* Co(C6H4O2)2²⁻ (aq), distorted tetrahedral, quartet, ligand bound by 4 phenolic O; ligand, in any protonation state: catecholate: B3LYP-D4/C-PCM with no outer waters bond length from Co to the ligand's phenolic O 1.987 Å